DFT results

crystal & symmetry & functional & calculated band gap [eV] \\
\hline
Ba1 Ni1 S2 & Cmcm, orthorhombic & HSE06 & 1.66 \\
irarsite (IrAsS) & P213, cubic & HSE06 & 2.46 \\
Rb2Se2 & P-62m & GW (G0W0 from r²SCAN) & 3.20 \\
BaSrHgSb2 & Cmc21 & HSE06 & 0.60 \\